DFT results

crystal; system; theory; remark; result
WF6 adsorbed on Ru(0001), with a quarter layer of O in hcp hollows (2×2); coverage 0.99 per nm², intact; rev-vdW-DF2; "not checked against measurements; partly dissociated, with a bond stretched by over 18%; a bond of the surface opens"; adsorption energy (negative if bound) -0.52 eV
Hf(NEt2)4 adsorbed on amorphous SiO2 with 4.1 OH per nm²; coverage 0.34 per nm², intact; RPBE-D3//r²SCAN+rVV10; "the same calculation in r2SCAN+rVV10 missed its lab check; one small patch, and a learned potential made the glass; the surface is metastable, as it has a lower form; at best metastable, as a reacted form is lower in r2SCAN+rVV10"; adsorption energy (negative if bound) -1.29 eV
SiH2(NEt2)2 adsorbed on Si(100)-(2×1), with one H on each dimer atom; coverage 0.42 per nm², intact; RPBE-D3//r²SCAN+rVV10; not checked against measurements; adsorption energy (negative if bound) -0.52 eV
adsorption structure of SF6 on bare, non-hydroxylated m-HfO2(-111); coverage 0.76 per nm², intact; r²SCAN+rVV10; not checked against measurements; adsorption energy (negative if bound) -0.45 eV
Co/Si-terminated CoSi(100) with adsorbed SiHI3; -; rev-vdW-DF2; "this method missed its lab check; an adsorbate has partly split; some starts fell apart, so it may be short-lived"; "adsorption energy (negative if bound) -2.85 eV; formation energy (against HI(g), SiH4(g) and H2(g)) -4.86 eV"
Al(CH3CH(CH2)CH3)F2 adspecies on (110)-oriented, aluminum-terminated gamma TiAl; -; r²SCAN+rVV10//rev-vdW-DF2; "the same calculation in rev-vdW-DF2 missed its lab check; the slab's lower magnetic state isn't used"; "adsorption energy (negative if bound) -2.30 eV; formation energy (against Al(s), CH4(g), HF(g) and H2(g)) -2.14 eV"
SiH2 adsorbate on a fluorinated α-Al2O3(0001) slab, 15.3 bridging F atoms/nm²; coverage 0.73 per nm², intact; RPBE-D3//r²SCAN+rVV10; "not checked against measurements; at best metastable, as a reacted form is lower in r2SCAN+rVV10"; adsorption energy (negative if bound) -0.26 eV
atomic H adsorbed on Ge(110), with one H on each top Ge atom; coverage 0.74 per nm²; RPBE-D3//r²SCAN+rVV10; "not checked against measurements; at best metastable, as a reacted form is lower in r2SCAN+rVV10; a bond of the surface opens"; "adsorption energy (negative if bound) -1.11 eV; adsorption energy (against half a free H2 molecule) 1.18 eV"